## C1 In1 (#186), on the lattice of InN
SevenNet-0 (machine-learned potential) results
lowest zone-center optical phonon frequency (negative if imaginary): 45.49 cm⁻¹